DFT-HSE06 gives zinc-blende MnTe ((111) plane strained biaxially by +0.75%) (remark: doubtful) a computed energy gap of 1.2 eV. Experiment gives MnTe (zincblende, F-43m) a band gap of 3.2 eV (film, metastable, MBE-grown).
PBEsol+DMFT predicts that Y2Fe3CoGe4 (C222) has a computed energy gap of 0.0 eV.
vdW-DF3-opt1 gives Ru₃TiCN₃ (P3m1, no. 156) (fixed TiNb₃CN₃ cell) a computed energy gap of 0.0 eV.
rSCAN predicts that BaZrIrAl (F-43m) has a computed energy gap of 0.2 eV.
WC gives CoIr₄Mo₃ (Cmm2, no. 35) a computed energy gap of 0.0 eV.
DFT-HSE06 predicts that FeI₃ (R-3, no. 148) (fixed RuI₃ cell) has a computed energy gap of 1.0 eV.
DFT-r2SCAN predicts that Sn₃Cd₃S₄Se₂ (C2/m, no. 12) has a computed energy gap of 0.3 eV.
DFT-r2SCAN predicts that Al₂Ag₂S₃Te (C2, no. 5) (uniaxially strained by +1.6% along [001], zero transverse strain) has a computed energy gap of 2.0 eV.
DFT-HSE06 gives Sc₂Pb₂O₅ (Pbam, no. 55) (under 6 GPa pressure) a computed energy gap of 2.6 eV.
HSE12s gives Sn₂Ru (Fm-3m, no. 225) a computed energy gap of 0.0 eV.
rev-vdW-DF2 gives SeTe (C2/m, no. 12) ((001) plane strained biaxially by -1%) a computed energy gap of 0.0 eV. Experiment gives unstrained Se0.5Te0.5 (alloy, P3121) an optical gap of 0.75 eV (approximate, nominal composition, optical absorption).
DFT-PBEsol predicts that WSe₃ (P4/mbm, no. 127) has a computed energy gap of 0.2 eV.
r²SCAN0 predicts that NaCl-type BaS has a computed energy gap of 4.0 eV. Measurements on it find a band gap of 3.8 eV (rock salt, indirect).
DFT-PBEsol predicts that NbC (P-6m2) (+0.8% uniaxial strain along [0001]) has a computed energy gap of 0.0 eV. Experiment gives unstrained NbC (NaCl type, Fm-3m) a band gap of 0 eV (a metal, no gap).
OFR2 gives TiZr₃As₄ (P3m1, no. 156) (under 2.5 GPa pressure) a computed energy gap of 0.0 eV.
DFT-r2SCAN gives Al₂IrDy (Cmcm, no. 63) (remark: not the ground state) a computed energy gap of 0.0 eV.